Calculated properties

We ran r2SCAN meta-GGA on H-terminated diamond(100) covered by Nb3Rh and found that its interface energy is 2.59 J/m².
When AlSb(110) covered by Zn is calculated with r2SCAN meta-GGA, the interface energy is 0.72 J/m².
When 3C-SiC(100) covered by TiIr is calculated with r2SCAN meta-GGA, the interface energy is 0.50 J/m².
We ran r2SCAN meta-GGA on HfN on Ge(110) and found that its interface energy is 1.06 J/m².
When α-Ga2O3(0001) covered by RuGa is calculated with r2SCAN meta-GGA, the interface energy is 1.55 J/m².
We ran r2SCAN meta-GGA on GaN(10-10) covered by Pt7Cu and found that its interface energy is 1.54 J/m².
When 3C-SiC(110) covered by NbB is calculated with r2SCAN meta-GGA, the interface energy is 2.79 J/m².
When SiGe(100) covered by Rh2Sn is calculated with r2SCAN meta-GGA, the interface energy is -0.24 J/m².